Simulation summary

- O7Sn2Ti2Zn in C2/c, #15: r²SCAN+rVV10 heat of formation -2.3 eV atom⁻¹
- Co3Ga2Nd in P6/mmm, #191: r²SCAN heat of formation -0.3 eV atom⁻¹
- ordered Cd0.5Zn0.5NiF4 in Cmmm, #65: r²SCAN+U heat of formation -2.4 eV atom⁻¹
- Fe3Ga4Sc2 in Fmmm, #69: r²SCAN heat of formation -0.4 eV atom⁻¹
- Ti2NiIn in P4/mmm: r²SCAN heat of formation -0.3 eV atom⁻¹
- AgAtCl5 in P-1, #2: r²SCAN+rVV10 heat of formation -0.5 eV atom⁻¹
- AuMg6Pt in R-3m, #166: r²SCAN heat of formation -0.4 eV atom⁻¹
- Tl3Ac2UTe6 in C2/m: r²SCAN+rVV10 heat of formation -1.2 eV atom⁻¹
- BeBiRbS3 in P21/m, #11: r²SCAN+rVV10 heat of formation -1.0 eV atom⁻¹
- Ti2Pd2Au in Cmcm: r²SCAN heat of formation -0.6 eV atom⁻¹
- C12H12BrP in C2/m, #12: r²SCAN+rVV10 heat of formation 0.0 eV atom⁻¹
- As2Hf6Pt in P-62m, #189: r²SCAN heat of formation -0.9 eV atom⁻¹
- Al6MgO10 in Cm, #8: r²SCAN heat of formation -3.2 eV atom⁻¹
- Ba5Sr2In5 in R-3m: r²SCAN heat of formation -0.4 eV atom⁻¹
- CeCl9Cs3Cu2 in P-3m1, #164: r²SCAN+rVV10 heat of formation -2.0 eV atom⁻¹
- O7Si2YbZr in C2, #5: r²SCAN heat of formation -3.3 eV atom⁻¹
- Y2Ni3ZnGa4 in P-4m2: r²SCAN heat of formation -0.6 eV atom⁻¹
- Co4CuNi8 in C2/m, #12: r²SCAN heat of formation 0.0 eV atom⁻¹
- Na2Re3S6 in C2/c, #15: r²SCAN heat of formation -0.9 eV atom⁻¹
- Cl6In2LaTl in R3, #146: r²SCAN+rVV10 heat of formation -1.7 eV atom⁻¹
- Bi4PtRh3 in P2/m, #10: r²SCAN heat of formation -0.2 eV atom⁻¹
- Ga2MgPd8 in C2/m, #12: r²SCAN heat of formation -0.5 eV atom⁻¹
- CuRh4Sb3Sr2 in P-4m2, #115: r²SCAN heat of formation -0.7 eV atom⁻¹
- CrITe2 in C2/m, #12: r²SCAN+rVV10 heat of formation -0.4 eV atom⁻¹
- CdCm6Si2S14 in P3, #143: r²SCAN heat of formation -1.8 eV atom⁻¹
- ordered Ba0.5Sr0.5MgSn in P-3m1, #164: r²SCAN heat of formation -0.6 eV atom⁻¹
- Ho7Au2Te2 in C2/m: r²SCAN heat of formation -1.0 eV atom⁻¹
- GaSb3Ti2 in P-4m2, #115: r²SCAN heat of formation -0.4 eV atom⁻¹
- Ga3Sn2 in R-3m: r²SCAN heat of formation 0.1 eV atom⁻¹
- C3N3S2Zr8 in P-3m1, #164: r²SCAN heat of formation -1.6 eV atom⁻¹
- AlCo5Ti4 in P4/mmm, #123: r²SCAN heat of formation -0.4 eV atom⁻¹
- FHgN in P21/c, #14: r²SCAN+rVV10 heat of formation -0.8 eV atom⁻¹